Simulation summary

Crystal  Space group  Case  Theory  Remark  Smallest nearest-neighbour separation between lanthanum atoms [Å]  Closest La···Si contact [Å]  Smallest nearest-neighbour separation between silicon atoms [Å]
LaSi₂  No. 141  La randomly substituted for Si, concentration 9% on the silicon sublattice, 6.2 per 100 sites overall  PBEsol  from only two cells; the lattice partly rebuilt itself on relaxing; a cell changed shape, which a film might not allow  2.85  2.75  2.28